{"formula": "Ta3Al2", "sg": "P4/mbm", "xc": "r2SCAN meta-GGA", "ΔEf [eV atom⁻¹]": -0.28}
{"formula": "CrF₂", "sg": "Pbcn", "xc": "r2SCAN+U+rVV10", "ΔEf [eV atom⁻¹]": -2.68, "lab value": "CrF2 (P21/c): formation enthalpy -181 kcal/mol (single crystal, 298 K)"}
{"formula": "AgF₇V", "sg": "Imma", "xc": "r2SCAN+U", "decomposition energy (negative if stable) [meV per atom]": 21}
{"formula": "Fe₂I₂O", "sg": "I4/mmm", "xc": "r2SCAN meta-GGA", "volume per atom [Å³/atom]": 24.3}
{"formula": "CaFeH₆Sr", "sg": "F-43m", "xc": "DFT (PBE)", "volume per atom [Å³/atom]": 10.6}
{"formula": "CoRh₂Se₄", "sg": "Fd-3m", "xc": "r2SCAN+rVV10", "largest site-resolved magnetic moment [μ_B]": 2.06, "saturation magnetization [T]": 0.00, "energy of the lowest non-ferromagnetic order relative to the ferromagnetic state [meV per magnetic atom]": -150}
{"formula": "F₇LiMnSc", "sg": "Cc", "xc": "r2SCAN+U", "ΔEf [eV atom⁻¹]": -3.45}
{"formula": "SrLuCuFeO5", "sg": "P4mm", "xc": "r2SCAN+U", "calculated bandgap energy [eV]": 0.52}